rev-vdW-DF2 run on (101) surface of α-cristobalite SiO2 with 4.9 Q³ silanols/nm², band of the Si-O stretch of OH bonded to Hf and Si (mixed with the motion of the slab's own bonds; one mode per cell) at the reacting site after the step O-HfCl3* + N2H4 → O-HfCl2(NHNH2)* + HCl (earlier: HfCl4 binds at O-H and loses Cl as HCl), cell covering 1.6 square nanometres (remark: not checked against measurements; the product may have lower forms) finished: IIR per cell (E ⊥ surface) = 55 km/mol
r²SCAN+rVV10 run on otherwise hydrogen-terminated Si(110) surface, band of the antisymmetric deformation of CH3 bonded to Si (2 modes per cell) at the reacting site after the step SiH3CH3(g) → SiH2CH3* + H* (at two bonded surface atoms (bare Si and bare Si)), cell covering 1.3 square nanometres (remark: not checked against measurements; this method's intensities are noisy on Si and Ge, and weak ones by twofold or more; the product may have lower forms) finished: IIR per cell (E ⊥ surface) = 2.5 km/mol
r²SCAN+rVV10 run on β-Si3N4(0001) with 6.0 NH2 and 6.0 NH per nm², band of the rock of NH2 bonded to two Si (one mode per cell) at the reacting site after the step N-MoCl4* + NH3 → N-MoCl3(NH2)* + HCl (earlier: MoCl5 binds at N-H and loses Cl as HCl; one surface proton had also moved), 1.5 nm² cell (remark: not checked against measurements; the product may have lower forms; less sure, as it couples to atoms that were held) finished: IIR per cell (E ⊥ surface) = 2.3 km/mol